{"compound": "AlH2Cl adsorbed on Mo(110)", "method": "rev-vdW-DF2", "remark": "some starts fell apart, so it may be short-lived", "shortest bond from adsorbate Al to surface Mo [Å]": 2.64, "shortest bond from adsorbate H to surface Mo [Å]": 1.83, "Al-Cl bond length within the adsorbate [Å]": 2.11, "longest Al-H bond length within the adsorbate [Å]": 1.84}